First-principles data

SC16 gallium arsenide, (110) face, t_film = 12.2 Å
functional: r2SCAN
remark: doubtful: it includes the strain energy of another functional's geometry
surface energy: 0.75 J/m^2
measured: GaAs (zinc-blende, F-43m): surface energy 0.86 J/m² ((110) face)

orthorhombic Mo₃W in Cmmm, orthorhombic, (010) face, t_film = 6.7 Å
functional: SevenNet-0 (machine-learned potential)
surface energy: 3.13 J/m^2

monoclinic Cu₅Ni in C2/m, monoclinic, (100) face, t_film = 11.4 Å
functional: MEAM (force field)
surface energy: 1.44 J/m^2

orthorhombic MnCoBaGe₂ in Fdd2, orthorhombic, (010) face, t_film = 8.0 Å
functional: PBE
remark: doubtful
surface energy: 0.99 J/m^2